At the r²SCAN level, CaNi3Cu2 (space group P6/mmm) shows a formation energy per atom of -0.1 eV atom⁻¹.
At the r²SCAN+U level, CrO₄Tb (space group I4₁22, No. 98) shows a Tb 5d electron count per atom (filled states) of 1.1, a DOS-weighted average of E − E_VBM over occupied Tb 5d states of -4.66 eV, a Cr 3d electron count per atom (filled states) of 3.9, a DOS-weighted average of E − E_VBM over occupied Cr 3d states of -4.98 eV, an O 2p electron count per atom (filled states) of 4.8 and a DOS-weighted average of E − E_VBM over occupied O 2p states of -4.07 eV.
According to r²SCAN, GaO₃Sb (space group Pcca, No. 54) has an average Bader volume of Ga of 8.4 Å3, an average Bader volume of Sb of 17.5 Å3 and an average Bader volume of O of 13.7 Å3.
According to r²SCAN, Ga₂Y₅ (space group C2/c, No. 15) has a minimum Y–Ga interatomic distance of 2.95 angstrom.
According to r²SCAN+rVV10, Ba₂LaS₃ (space group P3̄m1, No. 164) has a formation energy per atom of -2.4 eV atom⁻¹.
At the r²SCAN level, AuMnSb (space group F4̄3m, No. 216) shows a DOS at EF of 0.33 per eV per atom.
According to r²SCAN, B₂Mg₂Rh₅Sb (space group P4/mbm, No. 127) has an average Bader volume of Mg of 5.5 Å3, an average Bader volume of Rh of 18.4 Å3, an average Bader volume of B of 7.7 Å3 and an average Bader volume of Sb of 16.8 Å3.
At the r²SCAN level, Li4Sc3US8 (space group R-3m) shows a calculated electronic band gap Eg with SOC included of 0.00 eV.